Simulation summary

Within r2SCAN, NpBeP (P6<sub>3</sub>/mmc, #194) is found to have a L* (CIELAB colour) of 74, a CIE 1976 a* coordinate of 3, a b* of 12 and a CIE 1976 a,b chroma of 12.